Simulation summary

tetragonal ordered LiHf₀.₅Ti₀.₅RhGe [P-4m2] by r2SCAN => hole effective mass in the ab plane 0.78 mₑ, hole effective mass along [001] 1.8 mₑ